Computed values

Compound  Symmetry  System  Method  Computed band gap [eV]  measured
monoclinic GeSi3  P2/m, No. 10  -0.5% biaxial strain in the (010) plane  HISS  1.0  -
tetragonal Ti2Ir intermetallic  I4/mcm, No. 140  on the lattice of Zr2Ir  DFT-r2SCAN  0.0  -
cubic ZrAuCu4 intermetallic  F-43m, No. 216  -  r2SCAN+rVV10  0.0  -
CdAgGaSe2S  P1  -  DFT-r2SCAN  0.5  -
10H-SiC  P3m1  -0.5% biaxial strain in the (10-10) plane  DFT-HSE06  2.9  unstrained SiC (6H, P63mc): band gap 3.0 eV (300 K)
trigonal Hf2S (hafnium sulfide)  P-3m1, No. 164  -  r2SCAN-L  0.0  -
Ca2SrTi2O7  I4/mmm  -  DFT-HSE06  3.3  -
monoclinic YScO4 (yttrium scandium oxide)  Cm, No. 8  +1% biaxial strain in the (010) plane  r2SCANh  5.1  -